First-principles data

We ran r²SCAN on HSE06 geometries on interstitial silver in monoclinic hafnium oxide (charge 0, spin 1/2, about C1 symmetry, nucleus: O with 4 Hf at 2.06 to 2.38 Å and 1 Ag at 2.32 Å, 2.32 Å from the atom with the most spin) (remark: this charge is never the stable one) and found that its ¹⁷O nuclear quadrupole coupling e²Qq/h is 1.02 MHz and its spin density integrated over the atom's Voronoi cell is 0.066 electrons.